First-principles data

When LAU-type SiO₂ (250 K, 3 bar) (single-component Kr) is calculated with VASP (PBE-D3), the barrier through the crystal is 6.52 RT and the log10 of the Henry constant in mmol/(g bar) is 1.81.